Calculated properties

CuInP2S6-type monolayer of CuBiP2Se6 at the transition state of uniform reversal with its dipole opposite to the polar form's, taken dipole up, perpendicular applied field D/ε0, positive when pointing up, clamped-ion
functional: LDA
remark: not checked against measurements
energy relative to its polar form at -2 V/nm: 17.19 meV per 10-atom cell
energy relative to its polar form at -1 V/nm: 26.85 meV per 10-atom cell
energy relative to its polar form at -0.4 V/nm: 32.69 meV per 10-atom cell
energy relative to its polar form at 0 V/nm: 36.61 meV per 10-atom cell
energy relative to its polar form at 0.4 V/nm: 40.54 meV per 10-atom cell
energy relative to its polar form at 1 V/nm: 46.46 meV per 10-atom cell